GGA-PBEsol gives Zr_Ti in L12 TiRh3 (12.5% Zr-doped) an average DOS within approximately ±0.4 eV of the Fermi level of 0.879 states/eV per atom.
HSE03 gives the (010) surface of Pb3SnS4 [C2/m] (4.1 Å film) a calculated minimum vertical band gap of 2.151 eV.
rVV10 gives AlAsSiS [P3m1, No. 156] a formation energy of -0.5 eV per atom.
r2SCAN+SOC predicts that a neutral Ti vacancy in TiSn2 [Fddd] (36-atom cell) has an average DOS within approximately ±0.4 eV of the Fermi level of 0.670 states/eV per atom.
r²SCAN gives Fe4PtNi3 [P4/mmm] an average DOS within approximately ±0.4 eV of the Fermi level of 0.636 states/eV per atom, a spin polarization near the Fermi level of -56.38 % and a maximum site-projected spin moment of 3.040 μ_B.
r²SCAN gives Sc substituting for Ti in L12 TiPt3 [Pm-3m] (1 in 8) an a of 3.928 angstrom, an average nearest-neighbor distance at the 12-coordinate dopant site of 2.812 angstrom and a change in cell volume per atom of 0.523 %.
PET-OMat-S (machine-learned potential) predicts that the lead tin sulfide Pb5Sn2S7 [P-1, No. 2] has a lowest zone-centre optic mode frequency (negative when imaginary) of -78.22 cm^-1.
HISS gives FeCoNi6 intermetallic [Fm-3m, No. 225] an average DOS within approximately ±0.4 eV of the Fermi level of 0.364 states/eV per atom, a spin polarization near the Fermi level of -44.70 % and a maximum site-projected spin moment of 3.386 μ_B.
r²SCAN predicts that a (110) film of CrZn4 (about 13 Å thick ({210} on the underlying cubic axes)) (remark: doubtful: the result may have an error that comes from the set-up or the analysis) has a maximum site-projected spin moment of 3.635 μ_B.
GGA-PBEsol predicts that Cd substituting for Mg in Ba2MgAu3Zn4 [P-4m2] (1 in 4) has a ΔE_sub of 0.0 eV.
OFR2 predicts that v_Al^{0} (next to 10 Al) in LaPdAl11 intermetallic [P-1, No. 2] (26-atom host supercell, chemical potentials taken from the elemental phases) (remark: doubtful: it includes the strain energy of another functional's geometry) has a formation energy E_f of 0.3 eV.
HSEsol predicts that v_Ir^{0} (site 2 of 3) in W2Ru3Ir3 intermetallic [Pm, No. 6] (32-atom supercell) has an average DOS within approximately ±0.4 eV of the Fermi level of 0.403 states/eV per atom.